formula; symmetry; case; method; result
MnH2; I4/mmm; transition: Curie; PBE disordered spins, mean field; Curie temperature TC in the mean-field approximation from the spin-disordered state 1265 K
Mg₂Cu₄ZnPb; P6₃/mmc; -; r2SCAN; bulk elastic modulus 86 GPa
tetragonal Pr₂NiO₄; I4/mmm; -; r²SCAN+U; "current spin polarization along the optimal direction 0.0 %; largest altermagnetic band splitting 0.00 eV; avg. altermagnetic splitting ΔE_avg 0.000 eV"
Sn₂SeS; Pmc2₁; -; PBE; net magnetization 0.00 μB per atom